[r2SCAN+rVV10] a free-standing (011) film of 8 cation layers cut from polar orthorhombic (Pca21) Hf0.5Zr0.5O2, polar axis c, Hf and Zr in alternate planes, with 1 × (F⁻ added on the positive face and H⁺ added on the negative face) per 37 Å² cell (remark: not checked against measurements): E_surf (mean of both faces, relative to the crystal and free HF at 0 K) = 1.27 J m⁻², energy measured from the monoclinic (P21/c) bulk and a reservoir of free HF at 0 K = 410.1 meV per cation, bulk energy difference ΔE, parent phase minus monoclinic (P21/c) phase = 38.7 meV per cation
[a collision-limit estimate on ωB97M(2)//PBE0-D3(BJ)] the gas-phase reaction SiCl3(NH2) → SiCl3 + NH2 (remark: not checked against measurements): log10(k∞,max/s⁻¹) at 200 °C = -33.2, log10(k∞,max/s⁻¹) at 300 °C = -24.3, log10(k∞,max/s⁻¹) at 400 °C = -18.0
[r2SCAN+rVV10] amorphous SiO2 with 4.1 OH per 100 Å² of surface, tetrakis(dimethylamido)hafnium adsorbed on a full inhibitor layer of trimethoxy(phenyl)silane (bound by SiPh(OMe)3 + H* → SiC8H11O2* + CH4O; 2.1 per nm²), less one molecule per cell,, simulation cell cross-section 1.45 nm² (remark: one patch of a glass that a learned potential made; the reference layer relaxed to a lower form; the slab has a lower form): shortest H···H distance between the molecule and an inhibitor = 2.23 Å, vertical distance of the precursor's Hf above the undisturbed layer's highest heavy atom = -0.9 Å, total Bader charge of the adsorbed molecule = 0.01 e
[HSE] Cl on Sb's site in free-standing monolayer antimonene (buckled honeycomb) (remark: the same atoms are lower as another defect; such sites, shapes and spins missed their lab check): net spin magnetic moment (q = -1) = 1 μB, minimum Cl–Sb distance for defect charge -1 = 2.40 Å, Bader partial charge on the Cl atom, cell charge -1 = -0.61 e
[harmonic transition-state theory on rev-vdW-DF2] the reaction CH3C(CH3)NCCHN* → CH3C(CH2)NCCHN* + H* on Al/Co-terminated CoAl(110) (remark: this method missed its lab check on barriers): log10 of the forward rate constant in s⁻¹ at 200 °C = 5.1, log10 of the forward rate constant in s⁻¹ at 300 °C = 6.5, log10 of the forward rate constant in s⁻¹ at 400 °C = 7.4, 300 °C reverse rate constant per site at unit coverages, log10(k/s⁻¹) = 4.7
[r2SCAN+rVV10//rev-vdW-DF2] decomposition of CH3NH* into CH3* + NH* on the Si-terminated (021) facet of TiSi2 in the C49 structure (cell axes a < c < b) (remark: the same calculation in rev-vdW-DF2 missed its lab check): energy barrier for the surface reaction from the adsorbed initial state = 2.46 eV
[LDA on PBEsol geometries] RhAl [Pm-3m], randomly located oxygen interstitial defects (O_i), defect-to-lattice-site ratio 2.8:100: Fermi-level DOS per atom = 0.24 states/(eV atom)
[HSE06 ΔSCF on r2SCAN geometries] a-InGaZnO4 (cooling rate 270 K/ps), metal with a share of the trapped electrons at an O vacancy holding one H (charge -1; with two electrons trapped on metals) (remark: not checked against measurements; a learned potential made the glass; without the cell's charged background, about 0.2 eV higher per unit of positive charge; most sites may ionize in a larger cell; some sites aren't minima in HSE06; most sites include a lasting rearrangement of the glass; most sites are probably less stable than at charge +1): average In 3d chemical shift at 25 indium sites from the mean indium binding energy in the defect-free film = -0.42 eV, minimum In 3d core-level binding-energy shift over 25 In sites (relative to the In mean in the defect-free film) = -1.20 eV, In 3d core-level shift (CLS) from the mean In 3d BE of the defect-free film, maximum across the 25 sites that are In = 0.46 eV, average In 3d binding energy shift of the 9 In atoms coordinated by 3 O, with respect to the In average in the defect-free film = -0.40 eV, average In 3d binding energy shift of the 8 In atoms coordinated by 4 O, with respect to the In average in the defect-free film = -0.51 eV, average In 3d binding energy shift of the 6 In atoms coordinated by 5 O, with respect to the In average in the defect-free film = -0.51 eV
[CCSD(T)//ωB97X-D3(BJ)] the gas-phase dissociative electron attachment e⁻ + ReBr2 → ReBr⁻ + Br (remark: not checked against measurements): thermochemical threshold at 0 K = 2.04 eV
[PBEsol on r2SCAN+rVV10 geometries] ferroelectric Pca2_1 Hf0.5Zr0.5O2(111) film sandwiched between Ru(0001) electrodes under short-circuit conditions, 6 cation planes thick, ordered alloy, hcp Ru strained to fit the film, abrupt single-domain model, polarization counted from cubic fluorite, with Al in place of all the outermost cations and 1/2 O removed for each outermost cation at its top interface, at the top electrode (remark: the same calculation in r2SCAN+rVV10 missed its lab check; includes any change in the interface's bonding): ΔΦB for electrons (P away from electrode − P toward electrode) = 0.11 eV
[scalar-relativistic ωB97M-V] an isolated pair of neutral F and Sc atoms, lowest electronic state found, spin-unrestricted (remark: unlike r2SCAN's): net number of unpaired electrons at 0.9 Å = 0.00, net number of unpaired electrons at 1 Å = 0.00
[ωB97M-V//ωB97X-D3(BJ)] reaction NbO(OH)3(g) → NbO(OH)2(g) + OH(g) (remark: not checked against measurements): dissociation energy at 0 K = 5.07 eV
[r2SCAN-D4//ωB97X-D3(BJ)] gaseous RuH2⁺, quartet, rearranged, cation of: ruthenium dihydride (remark: the doublet is spin-contaminated, so the true gap may differ much): Eel(doublet) − Eel(quartet) = 0.58 eV
[r²SCAN] amorphous InGaZnO_x (In/Ga/Zn molar ratio 3/1/1), In atom (with a share of the trapped electrons; neighbours O at 2.16, 2.17, 2.23 and 2.28 Å; nearest metal In at 2.88 Å; 1.66 Å from the defect) at an O vacancy (charge 0; the missing O was bonded to 3 In; nearest metals In at 1.7 Å, In at 1.8 Å, In at 2.2 Å, In at 3.2 Å and Ga at 3.6 Å) (remark: such values missed their lab check, which had only other elements; a learned potential made the glass): ¹¹⁵In C_Q = 131 MHz, quadrupolar asymmetry parameter ηQ = 0.47
[r2SCAN+rVV10] amorphous-phase Si2N2O, reaction Si-O + NH3 → Si-NH2 + H-O of one molecule with one Si-O bond, representative scissile bond of 1.64 Å, attacked Si center bearing 1 O and 3 N, departing O 2-fold coordinated by Si with a bond angle of 114° (remark: this method missed its lab check on reaction energies; a learned potential made the glass; other bonds change too; the attacked bond doesn't fully break): Gibbs free energy of reaction at 25 °C with each gas at 1 bar = 2.06 eV, Gibbs free energy of reaction at 400 °C with each gas at 1 bar = 2.75 eV, Gibbs free energy of reaction at 900 °C with each gas at 1 bar = 3.62 eV
[r²SCAN] HfN [Fm-3m], Ag substitutional on Hf: Bader charge on Ag = 0.46 e, Ag magnetic moment = 0.0 μB, relaxation volume ΔV_rel = 3.5 Å³, shortest silver-nitrogen distance = 2.40 Å
[DD-r2SCAN] 4H-SiC [P63mc], complex formed by a vacancy on the Si sublattice and a B substitutional on Si, both defect sites at hexagonal (h) Si positions, net magnetization 2 μB in charge state -1 and 3 μB in charge state -2, with charge state -1 in a metastable structure (remark: may be a broken-symmetry spin state; the spin is unsure; the pair isn't bound at some charges; such values missed their lab check): vertical emission energy for radiative capture of an electron by the defect in charge state -1 = 1.33 eV, vertical photoionisation energy for electron release from charge state -2 = 1.81 eV, Eem for hole capture at q = -2 (vertical, if radiative) = 1.69 eV, vertical photoionisation energy for hole release from charge state -1 = 2.18 eV
[GGA-PBEsol] anatase-structured TiO2, monodomain I41/amd phase under 0% (001) epitaxial strain, ideal anatase axes chosen so that a ≤ b, 0 K, lattice vectors fixed (remark: the same calculation in r2SCAN+rVV10 missed its lab check): average static dielectric constant = 51.9, static k value in the film thickness direction = 29.6, static dielectric constant ε0 in the a direction = 63.1, b-axis static dielectric constant = 63.1, total (ionic + electronic) dielectric constant in the c direction = 29.6
[ωB97M-V//ωB97X-D3(BJ)] gaseous FeI2(CO)2⁺, quartet, rearranged, cation of: dicarbonyldiiodoiron (remark: spin-contaminated): sextet–quartet electronic energy gap, E(sextet) − E(quartet) = 0.16 eV
[r2SCAN+rVV10] gaseous hexafluoroethane (C2F6), C atom (bonded to 3 F and C; one of 2 alike), free molecule: d(C–F) = 1.33 Å, bond distance R(C–C) = 1.55 Å
[r2SCAN on r2SCAN+rVV10 geometries] amorphous-phase Si3N4, reaction Si-N + H2S → Si-SH + H-N of one molecule with one Si-N bond, one bond chosen for a low-lying TS, d(Si–N) = 1.82 Å, ∠Si–N–Si = 90° and 134° from this bond, 4 N on the attacked Si, 3 Si on the leaving N (remark: barely checked against measurements; a learned potential made the glass; other bonds change too; probably about 0.2 eV too low, to judge by coupled cluster on molecules; the highest of 2 saddles; the molecule is no longer intact at the start): energy barrier relative to the most stable pre-reaction complex at the bond = 0.41 eV
[RPBE//rev-vdW-DF2] the reaction CH2C(O)O* → CH2* + CO2* on Ni(111): energy barrier for the surface reaction from the adsorbed initial state = 0.58 eV
[ωB97M-V//PBE0-D3(BJ)] gaseous ZrI3: ground-state spin multiplicity (2S+1) = 2
[transition-state theory on r2SCAN+rVV10] B- and P-doped silica glass with B:P:Si = 3:2:14 (simulated as Si28B6P4O75), one H2O molecule, at the limiting constriction of one cell, ringed by 7 Si, 1 B, 3 P and 11 O atoms, centre 2.12 Å from the nearest atom of the unperturbed matrix, nearest contact H–O at 1.80 Å (remark: not checked against measurements; the glass is a bond-switching model; may hold only below about 10^2 Pa; uncertain by an order of magnitude or more; a real film may be far more permeable): cell-specific log10 permeability (mol/(m s Pa), dilute gas, T = 25 °C) = -14.4
[ωB97M-V without VV10//ωB97X-D3(BJ)] gaseous MoO2MeCl, name: chloro(methyl)dioxomolybdenum (remark: not checked against measurements): mean static electronic polarizability volume α′ = 10.6 Å³
[r2SCAN-D4/SMD//B3LYP-D4 with no outer waters] aqueous conversion of [Mn(NH3)4(H2O)2]²⁺ (octahedral, sextet) to [Mn(NH3)4]²⁺ (tetrahedral, sextet), balancing H2O in the liquid state (remark: not checked against measurements): standard Gibbs energy change at 25 °C = 13.8 kJ mol⁻¹
[RPBE on r2SCAN geometries] WSi2 [I4/mmm], slip by 1/2[1-11] on (110), between atomic planes 2.34 Å apart, under 3% tensile strain along the plane's normal, counting the work against that constant stress (remark: not checked against measurements): γus (normal relaxation only) = 1660 mJ/m²
[RPBE//rev-vdW-DF2] H-transfer step from adsorbed CHC to the Mo(110) surface, CHC* → C2* + H* (remark: not checked against measurements): reaction energy for separately adsorbed reactants and products = -0.10 eV
[GGA-PBEsol] Zn monomer on bare AlN(10-10), without surface reaction (remark: the same calculation in r2SCAN+rVV10 missed its lab check): binding energy relative to the free atom (positive = bound) = 0.97 eV
[HSE] an O vacancy with added 2 F near the interface of amorphous Al2O3 on amorphous InGaZn4O7, 0.4 Å into the amorphous Al2O3 from interface 2 (remark: one site in one model; a nearby site is lower; a lower state of another sort isn't counted; includes a wider rearrangement of the stack; an unsure charge correction; a lower structure may be missing; not checked against measurements): passivation reaction energy referenced to F2 molecules, with the Fermi level at mid-gap of amorphous InGaZn4O7 (negative = exothermic) = -5.25 eV, passivation energy, 2 HF in and H2 out, exothermic < 0, Fermi level at amorphous InGaZn4O7 mid-gap = 0.56 eV
[rev-vdW-DF2//r2SCAN+rVV10] Ru (0001), bare, reaction Ru(dmbd)(CO)3 → Ru(dmbd)(CO)3* (between the inhibitors; Ru(dmbd)(CO)3 = tricarbonyl(2,3-dimethylbutadiene)ruthenium) at a full inhibitor layer of (dimethylamino)trimethylsilane (bound by SiMe3(NMe2) → SiC5H14N* + ½ H2; 1.9 per nm²), simulation cell cross-section 1.57 nm² (remark: not checked against measurements; the inhibitors move aside, over an unknown barrier; the top may be a constrained point on the way into the layer): transition-state energy relative to the separated reactants = 0.98 eV, barrier height measured from the adsorbed state = 1.43 eV
[harmonic transition-state theory on rev-vdW-DF2] the reaction Ti(NH3)Cl* → Ti(HCl)(NH2)* on N/Ti-terminated TiN(100) (remark: this method missed its lab check on barriers): log10 of the forward rate constant in s⁻¹ at 200 °C = -4.9, log10 of the forward rate constant in s⁻¹ at 300 °C = -1.7, log10 of the forward rate constant in s⁻¹ at 400 °C = 0.5, common logarithm of the rate constant of the back reaction in s⁻¹ at 300 °C = 10.3